DFT results

According to PW91, Ba2SrTi3O9 [Amm2] has a calculated minimum direct energy gap of 2.374 eV.

According to HSE06@PBE, ordered Ba3Si0.5Ge0.5O5 [I-42m] has a calculated minimum direct energy gap of 4.952 eV.

According to DFT-HSE06, LiAlS2 [P3m1] (+3% biaxial strain in the (0001) plane, other dimensions held) has a calculated minimum direct energy gap of 2.390 eV.

According to PBE+D3(BJ), MgZn5O6 [R3] (+2% equibiaxial strain in (0001)) has a calculated minimum direct energy gap of 1.133 eV.

According to DFT-PBEsol, alpha-Rh2O3 (-0.8% equibiaxial strain in (0001)) has a calculated minimum direct energy gap of 0.821 eV. As measured, unstrained Rh2O3 (III, Pbca) has a band gap of 1.2 eV.

According to PBE0, ordered Ge0.5Sn0.5S0.75Se0.25 [Pm] (remark: doubtful: the step to a band edge, which was taken from another method's bands, may not hold here) has a calculated minimum direct energy gap of 1.046 eV.

According to HSE06@PBE, ordered Sn0.5Si0.5O2 [P2] (under uniaxial strain of +3% in the [100] direction) has a calculated minimum direct energy gap of 3.894 eV.

According to BLYP, NbFeSb [F-43m] has a calculated minimum direct energy gap of 1.073 eV.